| compound | case | theory | remark | bond dissociation energy at 0 K [eV] |
|---|---|---|---|---|
| gas-phase dissociation AlH(OMe)2 → Al(OMe)2 + H | - | B2GP-PLYP-D3(BJ)//ωB97X-D3(BJ) | not checked against measurements | 3.58 |
| H atom loss from gaseous AlH2 to form AlH | - | r2SCAN-D4//ωB97X-D3(BJ) | not checked against measurements | 2.31 |
| Br atom loss from gaseous ZrCl3Br to form ZrCl3 | - | ωB97M-V//ωB97X-D3(BJ) | not checked against measurements | 4.09 |
| Cl atom loss from gaseous VOCl to form VO | - | B2GP-PLYP-D3(BJ)//ωB97X-D3(BJ) | not checked against measurements | 4.43 |
| F atom loss from gaseous ClF4 to form ClF3 | - | PBE0-D3(BJ)//ωB97X-D3(BJ) | not checked against measurements | 0.73 |
| the gas-phase dissociation SnEt3Cl → SnEt2Cl + C2H5 | - | B2GP-PLYP-D3(BJ)//ωB97X-D3(BJ) | not checked against measurements | 2.71 |
| gas-phase dissociation CoCl2(OMe2) → CoCl2 + Me2O | - | B2GP-PLYP-D3(BJ)//ωB97X-D3(BJ) | not checked against measurements | 0.94 |
| the gas-phase dissociation OsCl → Os + Cl | - | PBE0-D3(BJ)//ωB97X-D3(BJ) | not checked against measurements; includes a large, rough spin-orbit shift | 3.73 |
| gas-phase dissociation c-C3H6 → C3H5 (SMILES [CH]1CC1) + H | parent molecule: cyclopropane | B2GP-PLYP-D3(BJ)//ωB97X-D3(BJ) | not checked against measurements | 4.53 |
| the gas-phase dissociation HfF(OH)2 → HfF(OH) + OH | - | ωB97M-V//ωB97X-D3(BJ) | not checked against measurements | 5.36 |
| O atom loss from gaseous SOCl to form SCl | - | ωB97M-V//ωB97X-D3(BJ) | not checked against measurements | 4.77 |
| gas-phase dissociation CrO2Me2 → CrO2Me + CH3 | - | CCSD(T)//ωB97X-D3(BJ) | not checked against measurements; some of this molecule's thresholds have a large triples correction | 2.58 |
| the gas-phase dissociation In(NCO)2 → In(NCO) + NCO | - | B2GP-PLYP-D3(BJ)//ωB97X-D3(BJ) | not checked against measurements | 1.75 |
| gas-phase dissociation tBu-amd → CH3C(N)NC(CH3)3 + tBu | parent molecule: the neutral radical of the N,N'-di-tert-butylacetamidinato ligand | r2SCAN-D4//ωB97X-D3(BJ) | not checked against measurements | 2.47 |
| gas-phase dissociation TeEtCl → TeCl + C2H5 | - | r2SCAN-D4//ωB97X-D3(BJ) | not checked against measurements | 1.97 |
| Br atom loss from gaseous WOBr2 to form WOBr | - | B2GP-PLYP-D3(BJ)//ωB97X-D3(BJ) | not checked against measurements; a ground state's spin is unsure | 4.16 |
| gas-phase dissociation IrCp(SMe2) → Ir(SMe2) + Cp | - | r2SCAN-D4//ωB97X-D3(BJ) | not checked against measurements; a ground state's spin is unsure | 3.47 |
| the gas-phase dissociation CCl2Br → CCl2 + Br | - | PBE0-D3(BJ)//ωB97X-D3(BJ) | not checked against measurements | 2.46 |
| gas-phase dissociation ScH(vinyl)2 → Sc(vinyl)2 + H | - | ωB97M-V//ωB97X-D3(BJ) | not checked against measurements | 3.21 |
| RhCl2(OH) → RhCl2 + OH (gas phase) | - | r2SCAN-D4//ωB97X-D3(BJ) | not checked against measurements; a ground state's spin is unsure | 2.43 |
| the gas-phase dissociation Mo(iPrCp) → Mo + iPrCp | - | PBE0-D3(BJ)//ωB97X-D3(BJ) | not checked against measurements | 2.14 |
| CF3CH2OCF2CHF2 → CHF2CF2OCH2 + CF3 (gas phase) | parent molecule: 1,1,2,2-tetrafluoroethyl 2,2,2-trifluoroethyl ether | PBE0-D3(BJ)//ωB97X-D3(BJ) | not checked against measurements | 3.88 |
| Hf(SH)3 → Hf(SH)2 + SH (gas phase) | - | B2GP-PLYP-D3(BJ)//ωB97X-D3(BJ) | not checked against measurements | 3.90 |
| the gas-phase dissociation AlH2(tBu) → AlH(tBu) + H | - | PBE0-D3(BJ)//ωB97X-D3(BJ) | not checked against measurements | 3.34 |
| H atom loss from gaseous H2O2 to form HO2 | parent molecule: hydrogen peroxide | PBE0-D3(BJ)//ωB97X-D3(BJ) | not checked against measurements | 3.41 |
| gas-phase dissociation nBuSH → nBu + SH | parent molecule: 1-butanethiol | PBE0-D3(BJ)//ωB97X-D3(BJ) | not checked against measurements | 3.08 |
| the gas-phase dissociation Ir(C5Me5)(cod) → Ir(C5Me5) + cod | cod: 1,5-cyclooctadiene | ωB97M-V//ωB97X-D3(BJ) | not checked against measurements; a ground state's spin is unsure | 5.21 |
| Br atom loss from gaseous CHBrI to form CHI | - | ωB97M-V//ωB97X-D3(BJ) | not checked against measurements; a ground state's spin is unsure | 3.00 |
| the gas-phase dissociation SiCl2(NMe3) → SiCl2 + NMe3 | - | B2GP-PLYP-D3(BJ)//ωB97X-D3(BJ) | not checked against measurements | 1.22 |
| gas-phase dissociation SnMe(NH2)2 → SnMe(NH2) + NH2 | - | ωB97M-V//ωB97X-D3(BJ) | not checked against measurements | 1.60 |
| the gas-phase dissociation Zr(NH2)(NMe2) → Zr(NMe2) + NH2 | - | ωB97M-V//ωB97X-D3(BJ) | not checked against measurements; a ground state's spin is unsure; spin-contaminated | 4.25 |
| gas-phase dissociation YCl2(OEt) → YCl2 + OEt | - | PBE0-D3(BJ)//ωB97X-D3(BJ) | not checked against measurements; a structure keeps a stray imaginary mode | 4.83 |